Calculated properties

r2SCAN+SOC gives the (001) surface of SrPdP (space group P213) (12.7 Å film) a density of states within about 0.2 eV of the Fermi level of 0.380 states/eV per atom. r2SCAN predicts that the (11-20) facet of intermetallic Fe2CoNi3 (space group P-3m1) (6.2 Å slab) has a density of states within about 0.2 eV of the Fermi level of 0.822 states/eV per atom, a spin polarisation near the Fermi level of -64.32 % and a largest spin moment on one atom of 3.244 μB. HSEsol predicts that a film with its surfaces parallel to the (001) planes of intermetallic Co2Ni (thickness ≈ 10 Å, indexed as {100} in the underlying cubic cell, Fe substituted for the outermost Co) has a density of states within about 0.2 eV of the Fermi level of 0.326 states/eV per atom and a largest spin moment on one atom of 3.397 μB. optB88-vdW gives intermetallic Sr2Ag2Ga (space group C2/c) a density of states within about 0.2 eV of the Fermi level of 0.622 states/eV per atom. PBEsol predicts that the (10-10) surface of Pt2PdSn6 (space group P-3m1) (11.8 Å film) has a density of states within about 0.2 eV of the Fermi level of 0.479 states/eV per atom. PBEsol gives the (100) surface of AuSn3Sb (space group P21/c) (9.6 Å film) a density of states within about 0.2 eV of the Fermi level of 0.498 states/eV per atom. PBEsol gives the (110) facet of B27 TiSi (9.5 Å slab) a density of states within about 0.2 eV of the Fermi level of 0.575 states/eV per atom. PBEsol gives the (010) facet of Pt3Sb2 (platinum antimonide) (space group Ibam) (11.0 Å slab) a density of states within about 0.2 eV of the Fermi level of 0.432 states/eV per atom. HSE06 predicts that the (010) facet of intermetallic WCo5Pt6 (space group Cmmm) (11.3 Å slab) has a density of states within about 0.2 eV of the Fermi level of 0.459 states/eV per atom, a spin polarisation near the Fermi level of 2.95 % and a largest spin moment on one atom of 2.424 μB. r2SCAN gives the (10-11) facet of intermetallic AgCu8 (space group R-3) (3.8 Å slab) a density of states within about 0.2 eV of the Fermi level of 0.306 states/eV per atom. optB88-vdW predicts that BaAuIn2Ge (barium gold indium germanide) (space group I4mm) has a density of states within about 0.2 eV of the Fermi level of 0.331 states/eV per atom. PBEsol predicts that the (001) surface of Ti3Cr2N5 (space group Immm) (7.3 Å film) has a density of states within about 0.2 eV of the Fermi level of 0.476 states/eV per atom, a spin polarisation near the Fermi level of 5.74 % and a largest spin moment on one atom of 1.841 μB. PBEsol gives the (101) surface of VIr3In2 (space group P4/mmm) (11.2 Å film) a density of states within about 0.2 eV of the Fermi level of 0.666 states/eV per atom. PBEsol predicts that the (0001) facet of Au (space group R-3m) (21.4 Å slab) has a density of states within about 0.2 eV of the Fermi level of 0.307 states/eV per atom. r2SCAN+rVV10 predicts that intermetallic Ni3In4 (space group C2/m) has a density of states within about 0.2 eV of the Fermi level of 0.528 states/eV per atom. r2SCAN+SOC gives the (010) facet of Sc4HfN5 (scandium hafnium nitride) (space group Immm) (4.5 Å slab) a density of states within about 0.2 eV of the Fermi level of 0.339 states/eV per atom.